DFT results

Ru(0001), with a quarter layer of O in hcp hollows (2×2), bis(ethylcyclopentadienyl)ruthenium adsorbed on a full inhibitor layer of (dimethylamino)trimethylsilane (bound by SiMe3(NMe2) → SiC3H9* + C2H6N*; 1.1 per nm²), 1.76 nm² cell; r2SCAN+rVV10 (remark: not checked against measurements); molecular adsorption energy (negative if bound): -1.00 eV
H-passivated Ge(100)-2×1 with each dimer atom bonded to one H, reaction Ge-H* + Hf(NMe2)4 → Ge-Hf(NMe2)3* + HNMe2 (Hf(NMe2)4 = tetrakis(dimethylamido)hafnium), 1.28 nm² slab cell, gas phase at 10 Pa; transition-state theory on HSE06-D3(BJ)//r2SCAN+rVV10 (remark: r2SCAN+rVV10 missed its lab check on sticking probabilities); log10(r$_{net}$ / s⁻¹) per site at 150 °C, competing reactions neglected: 2.8; log10(r$_{net}$ / s⁻¹) per site at 250 °C, competing reactions neglected: 1.8; log10(r$_{net}$ / s⁻¹) per site at 350 °C, competing reactions neglected: 1.1; log10(r$_{net}$ / s⁻¹) per site at 450 °C, competing reactions neglected: 0.6
clean Pt(111), reaction [C5H4N]* + Ru(tmm)(CO)3 → [C5H4N]Ru(tmm)(CO)2* + CO (Ru(tmm)(CO)3 = tricarbonyl(trimethylenemethane)ruthenium) at a full inhibitor layer of pyridine (bound by pyridine → C5H4N* + ½ H2; 4.2 per nm²), 1.67 nm² supercell; optB88-vdW//r2SCAN+rVV10 (remark: not checked against measurements; a structure isn't fully relaxed; other bonds change too; the top may be a constrained point on the way into the layer); transition-state level, with the zero of energy at the separated reactants: 2.43 eV
a-Si$_3$N$_4$ with an areal density of 4.3 per nm² for NH$_2$ and 4.3 per nm² for NH, reaction N-H* + Hf(NMe2)4 → N-Hf(NMe2)3* + HNMe2 (Hf(NMe2)4 = tetrakis(dimethylamido)hafnium) at a full inhibitor layer of 1,2-ethanedithiol (bound by ethanedithiol + NH2* → C2H5S2* + NH3; 3.4 per nm²), less one molecule per cell,, 1.16 nm² slab cell, gas phase at 10 Pa; transition-state theory on HSE06-D3(BJ)//r2SCAN+rVV10 (remark: not checked against measurements; its edge-sharing tetrahedra may be unusually reactive; one patch of a glass that a learned potential made; the reference layer relaxed to a lower form; the slab has a lower form; with estimated vibrations); log10 k$_{fwd}$ (k$_{fwd}$ in s⁻¹, adsorbed reactant) at 250 °C: -10.3
clean TiN(100), Mo(CO)6 adsorbed on a full inhibitor layer of butanoic acid (bound by nPrCOOH → C4H7O2* + ½ H2; 5.6 per nm²), less one molecule per cell,, 1.78 nm² supercell; r2SCAN+rVV10; closest approach of the molecule's C to any inhibitor H atom: 2.58 Å; vertical position of the precursor's Mo atom relative to the topmost non-hydrogen atom of the unperturbed layer, positive above: 2.4 Å; total Bader charge of the adsorbed molecule: -0.03 e
methylated a-SiO$_2$ slab modeling SiOCH, bearing 2.8 Si-CH$_3$ groups and 1.4 OH groups per nm², bis(1-dimethylamino-2-propoxo)copper adsorbed, 1.45 nm² slab cell, gas phase at 10 Pa; transition-state theory on ωB97M-V//r2SCAN+rVV10 (remark: not checked against measurements; one patch of a glass that a learned potential made; the slab may have a lower form); log10 of the equilibrium fractional coverage of the molecular (non-dissociated) precursor state at 250 °C, ignoring its reactions: -2.0
disordered RuO2 layer on Ru(0001), with 3.8 OH per nm² (a model of ruthenium's native oxide), carrying the product of MoCl5 → MoCl4* + Cl*, reaction MoCl4* + H2 → MoHCl3* + HCl, 1.57 nm² cell, gas at 10 Pa; transition-state theory on rev-vdW-DF2//r2SCAN+rVV10 (remark: not checked against measurements; its electronic state is in doubt; one patch of a glass that a learned potential made; the precursor's own reaction is doubtful); E$_A$ (Arrhenius) for volatile product desorption at 250 °C: 0.75 eV; 250 °C desorption rate constant of the gaseous product, as log10(k/s⁻¹): 9.0
amorphous WO3 with 4.1 OH per nm² (a model of tungsten's native oxide), carrying the product of O-H* + Ru(dmbd)(CO)3 → O-Ru(CO)3(dmbd·H)*, reaction Ru(CO)3(dmbd·H)* + H2 → Ru(CO)2(dmbd·H)(H2)* + CO, 1.46 nm² cell; HSE06-D3(BJ)//r2SCAN+rVV10 (remark: not checked against measurements; one patch of a glass that a learned potential made); energy of the adsorbed products relative to the separated reactants: 0.67 eV; ΔE$_{rxn}$ (separated reactants → separated products): 0.91 eV; product desorption energy: 0.23 eV
Si(100)-(2×1), with one H on each dimer atom, carrying the product of Si-H* + Ru(cymene)(chd) → Si-Ru(cymene)(chd·H)*, reaction Ru(cymene)(chd·H)* + H2 → RuH(cymene)* + chd·H2, 1.18 nm² slab cell, gas phase at 10 Pa; transition-state theory on rev-vdW-DF2//r2SCAN+rVV10 (remark: not checked against measurements; a lower path may exist; the precursor's own reaction is doubtful; the saddle may be that of another motion); E$_a$(from adsorbed state, 250 °C) in the Arrhenius rate law: 1.04 eV; log10 k$_{fwd}$ (k$_{fwd}$ in s⁻¹, adsorbed reactant) at 250 °C: 2.2; log10 of the backward rate constant (s⁻¹) at 250 °C: 4.7; log10 of the reaction probability per impingement at T = 250 °C: -9.8
a-Al$_2$O$_3$ (7.2 OH/nm²) bearing O-MoO$_2$Br* from O-H* + MoO$_2$Br$_2$ → O-MoO$_2$Br* + HBr, reaction MoO2Br* + H2 → MoHO2* + HBr, 1.11 nm² supercell; r2SCAN+rVV10 (remark: one patch of a glass that a learned potential made; the slab has a lower form); H–Br separation at the saddle point for the bond that forms: 1.66 Å; Mo–H separation at the saddle point for the bond that forms: 1.83 Å; interatomic H–H distance at the TS for a bond that breaks: 1.05 Å; Mo–Br separation at the saddle point for the bond that breaks: 2.97 Å; lower bound for the imaginary normal-mode frequency of the first-order saddle point: 263 cm-1; ZPE(TS) − ZPE(separated reactants): 0.07 eV
OH-covered wurtzite CoO(0001) (5.7 bridging OH/nm²) as a model for the native oxide on Co, reaction O-H* + Ru(tmm)(CO)3 → O-Ru(CO)3(tmm·H)* (Ru(tmm)(CO)3 = tricarbonyl(trimethylenemethane)ruthenium) at a full inhibitor layer of 3-hexyne (bound by hexyne + H* → C6H11*; 2.8 per nm²), less one molecule per cell,, 1.40 nm² supercell; HSE06-D3(BJ)//r2SCAN+rVV10 (remark: not checked against measurements); transition-state level, with the zero of energy at the separated reactants: 0.93 eV; reaction barrier from the adsorbed state: 1.61 eV; ΔE$_{TS}$, inhibited minus uninhibited surface, each at its best site: 0.56 eV; energy of the adsorbed products relative to the separated reactants: 0.45 eV
clean Co(0001), dicarbonyl(cyclopentadienyl)(ethyl)ruthenium adsorbed, 0.84 nm² supercell; rev-vdW-DF2//r2SCAN+rVV10 (remark: this method missed its lab check on desorption); molecular adsorption energy (negative if bound): -2.00 eV
a-HfO$_2$ slab with 6.7 surface OH per nm², tetraisopropoxohafnium adsorbed, 2.39 nm² slab cell, gas phase at 10 Pa; transition-state theory on rev-vdW-DF2//r2SCAN+rVV10 (remark: not checked against measurements; one patch of a glass that a learned potential made); log10 of the equilibrium fractional coverage of the molecular (non-dissociated) precursor state at 250 °C, ignoring its reactions: 0.0
bare Cu(111), (benzene)(1,3-cyclohexadiene)ruthenium adsorbed on a full inhibitor layer of butanethiol (bound by BuSH → C4H9S* + ½ H2; 6.1 per nm²), 1.48 nm² cell; r2SCAN+rVV10; minimum distance between hydrogen atoms of the molecule and hydrogen atoms of the inhibitors: 2.26 Å; vertical position of the precursor's Ru atom relative to the topmost non-hydrogen atom of the unperturbed layer, positive above: 4.0 Å; total Bader charge of the adsorbed molecule: 0.01 e
clean Mo(110), reaction MoO2Cl2 → MoO2Cl* + Cl* at a full inhibitor layer of butyltrihydroxysilane (bound by Si(nBu)(OH)3 → SiC4H11O3* + ½ H2; 5.2 per nm²), 1.54 nm² supercell; rev-vdW-DF2//r2SCAN+rVV10 (remark: not checked against measurements; the inhibitors move aside, over an unknown barrier; the reference layer relaxed to a lower form; the top may be a constrained point on the way into the layer); transition-state level, with the zero of energy at the separated reactants: 1.69 eV
Cu2O(100) with 5.6 bridging OH per nm² (a model of copper's native oxide), carrying the product of O-H* + RuCpEt(CO)2 → O-RuEt(CO)2* + CpH, reaction RuEt(CO)2* + H2 → RuH(CO)2* + C2H6, 1.43 nm² supercell; rev-vdW-DF2//r2SCAN+rVV10 (remark: not checked against measurements; a higher saddle may lie on the way; the path was followed in a higher electronic state; the precursor's own reaction is doubtful); reaction barrier from the adsorbed state: 1.11 eV; transition-state level, with the zero of energy at the separated reactants: 1.05 eV
bare Ru(0001) versus hydroxylated hexagonal La2O3(0001), with 10.0 OH per nm², initial uptake of tricarbonyl(trimethylenemethane)ruthenium with no inhibitor, precursor pressure of 10 Pa; transition-state theory on rev-vdW-DF2//r2SCAN+rVV10 (no better than guessing on published processes) (remark: this method missed its lab check on sticking probabilities; first steps on ideal surfaces, not a film's selectivity; the limits are for a further step that takes 1 s or no time; the slab has a lower form; this approach missed its lab check on selectivity; uptake on Ru(0001) may be too high); lower limit of the common logarithm of the Ru(0001)-to-La$_2$O$_3$ uptake-rate ratio at 150 °C: 6.0; lower limit of the common logarithm of the Ru(0001)-to-La$_2$O$_3$ uptake-rate ratio at 250 °C: 5.9; lower limit of the common logarithm of the Ru(0001)-to-La$_2$O$_3$ uptake-rate ratio at 350 °C: 5.8; upper limit of log10(R_Ru(0001)/R_La$_2$O$_3$) for uptake at 150 °C: 7.7; upper limit of log10(R_Ru(0001)/R_La$_2$O$_3$) for uptake at 250 °C: 9.9; upper limit of log10(R_Ru(0001)/R_La$_2$O$_3$) for uptake at 350 °C: 11.3
clean W(110), reaction [C4H9S]* + Hf(MeCp)2Me2 → Me* + [C4H9S]Hf(MeCp)2Me (Hf(MeCp)2Me2 = dimethylbis(methylcyclopentadienyl)hafnium) at a full inhibitor layer of butanethiol (bound by BuSH → C4H9S* + ½ H2; 6.1 per nm²), 1.48 nm² slab cell, gas phase at 10 Pa; transition-state theory on optB88-vdW//r2SCAN+rVV10 (remark: not checked against measurements; a structure isn't fully relaxed; an inhibitor lifts off the surface, over an unknown barrier; from a constrained structure, not a true saddle; the final products' energy is unknown; with estimated vibrations); log10(r$_{net}$ / s⁻¹) per site at 150 °C, competing reactions neglected: -51.6; log10(r$_{net}$ / s⁻¹) per site at 250 °C, competing reactions neglected: -42.3; log10(r$_{net}$ / s⁻¹) per site at 350 °C, competing reactions neglected: -36.0
amorphous TiO2 with 4.1 OH per nm², TiCl4 adsorbed on a full inhibitor layer of acetylacetone (enol) (bound by Hacac + OH* → C5H7O2* + H2O; 2.0 per nm²), less one molecule per cell,, 1.46 nm² cell; transition-state theory on rev-vdW-DF2//r2SCAN+rVV10 (remark: not checked against measurements; a better pose may have been missed; one patch of a glass that a learned potential made; with estimated vibrations); Arrhenius activation energy E$_a$,des for desorption of the intact molecule, T = 250 °C: 0.68 eV; log10(k$_{des}$/s⁻¹) for molecular desorption at 150 °C: 9.2; log10(k$_{des}$/s⁻¹) for molecular desorption at 250 °C: 10.8; log10(k$_{des}$/s⁻¹) for molecular desorption at 350 °C: 11.8
pristine cubic TaN(100), distorted, reaction Hf(NMe2)4 → Hf(NMe2)3* + NMe2* (Hf(NMe2)4 = tetrakis(dimethylamido)hafnium) at a full inhibitor layer of ethanol (bound by EtOH → C2H5O* + ½ H2; 7.8 per nm²), less one molecule per cell,, 1.54 nm² supercell; r2SCAN+rVV10 (remark: not checked against measurements; a structure isn't fully relaxed; from a constrained structure, not a true saddle; its electronic state is in doubt; the ideal slab's distortion is peculiar to this cell; the inhibitors move aside, over an unknown barrier); reaction barrier from the adsorbed state: 3.81 eV
Si0.5Ge0.5(100), with OH on each dimer's Si and H on its Ge, on alternate sides of the row, reaction Ru(tmm)(CO)3 → Ru(tmm)(CO)2* + CO (Ru(tmm)(CO)3 = tricarbonyl(trimethylenemethane)ruthenium) at a full inhibitor layer of (dimethylamino)trimethylsilane (bound by SiMe3(NMe2) + H* → SiC3H9* + C2H7N; 3.3 per nm²), less one molecule per cell,, 1.22 nm² cell; r2SCAN+rVV10 (remark: not checked against measurements; a spectator ligand has slipped on or left its metal; from a constrained structure, not a true saddle; one random arrangement of the alloy; the constraint may raise the top; the true top may be higher); transition-state level, with the zero of energy at the separated reactants: 1.50 eV; reaction barrier from the adsorbed state: 2.07 eV; ΔE$_{TS}$, inhibited minus uninhibited surface, each at its best site: 0.44 eV
bare Cu(111) versus α-cristobalite SiO2(101) with 4.9 NH2 per nm², initial uptake of tetrakis(ethylmethylamido)hafnium with no inhibitor, precursor pressure of 10 Pa; transition-state theory on optB88-vdW//r2SCAN+rVV10 (no better than guessing on published processes) (remark: r2SCAN+rVV10 missed its lab check on sticking probabilities; first steps on ideal surfaces, not a film's selectivity; the slab has a lower form; this approach missed its lab check on selectivity; uptake on Cu(111) may be too high); log10 of the uptake rate on Cu(111) over that on aminated cristobalite (150 °C): 1.2; log10 of the uptake rate on Cu(111) over that on aminated cristobalite (250 °C): 2.7; log10 of the uptake rate on Cu(111) over that on aminated cristobalite (350 °C): 3.4
bare CoSi2(111), ending in a Si-Co-Si trilayer, tricarbonyl(trimethylenemethane)ruthenium adsorbed, 1.10 nm² cell; rev-vdW-DF2//r2SCAN+rVV10 (remark: not checked against measurements; a lower, reacted state exists; includes a rearrangement of the surface; the adsorbed molecule has a nearly broken bond); molecular adsorption energy (negative if bound): -2.51 eV
AlN(0001), with NH2 on three in four of the top Al atoms and NH3 on the rest, carrying the product of Mo(C6H6)2 → Mo(C6H6)* + C6H6, H2 adsorbed, 1.00 nm² supercell; r2SCAN+rVV10 (remark: the polar slab has an unscreened field; the precursor's own reaction is doubtful); supercell dipole moment change due to adsorption, positive when the positive end points to the vacuum: 0.04 e Å; vibrational zero-point term in the adsorption energy: 0.02 eV; ΔS$_{ads}$^harm at 250 °C, 1 bar: -44 J/(mol K)